First-principles data

## HfW in #221, ε_biax = +2.4% in the (110) plane, all other strains zero
LDA (VWN) results
density of electronic states g(E) within roughly 0.2 eV on either side of the Fermi level: 1.632 states/eV per atom
Fermi velocity averaged over the Fermi surface: 4.844 10⁵ m/s

## LiAc4HgGe2 in #166, uniaxially strained by +2% along [0001]
DFT (PBEsol) results
density of electronic states g(E) within roughly 0.2 eV on either side of the Fermi level: 0.912 states/eV per atom
strain-induced change in total energy: 1.826 meV atom⁻¹
uniaxial stress σ (positive in tension): 1.009 GPa